- trigonal Zn2PdF6 [#162]: r2SCAN shifted to the HSE06 gap direct optical absorption onset E_onset at 1 μm⁻¹ 4.23 eV, computed absorption threshold measured from the band-gap energy 0.09 eV, direct optical absorption onset E_onset at 10 μm⁻¹ 4.29 eV, direct contribution to the absorption coefficient at 589 nm 0.00 per μm, limiting efficiency of a 0.5-micrometre-thick solar cell based on the direct absorption spectrum 0.0 %
- triclinic C20H14Cl2N2 [#2]: r2SCAN+rVV10 shifted to the HSE06 gap direct optical absorption onset E_onset at 1 μm⁻¹ 4.52 eV, computed absorption threshold measured from the band-gap energy 0.03 eV, direct optical absorption onset E_onset at 10 μm⁻¹ 4.56 eV, direct contribution to the absorption coefficient at 589 nm 0.00 per μm, limiting efficiency of a 0.5-micrometre-thick solar cell based on the direct absorption spectrum 0.0 %
- orthorhombic Ba2SeF2 [#70]: r2SCAN+rVV10 shifted to the HSE06 gap direct optical absorption onset E_onset at 1 μm⁻¹ 4.17 eV, computed absorption threshold measured from the band-gap energy 0.53 eV, direct optical absorption onset E_onset at 10 μm⁻¹ 4.44 eV, direct contribution to the absorption coefficient at 589 nm 0.00 per μm, limiting efficiency of a 0.5-micrometre-thick solar cell based on the direct absorption spectrum 0.0 %
- monoclinic CsKTl2I4 [#10]: r2SCAN+rVV10 shifted to the HSE06 gap direct optical absorption onset E_onset at 1 μm⁻¹ 4.03 eV, computed absorption threshold measured from the band-gap energy 0.42 eV, direct optical absorption onset E_onset at 10 μm⁻¹ 4.52 eV, direct contribution to the absorption coefficient at 589 nm 0.00 per μm, limiting efficiency of a 0.5-micrometre-thick solar cell based on the direct absorption spectrum 0.2 %